Calculated properties

Compound & Space group & Theory & Longest distance from Fe to its first shell of neighbours [Å] \\
\hline
Fe$_{3}$Co$_{3}$Pt$_{2}$ & Fmmm & PBEsol & 2.577 \\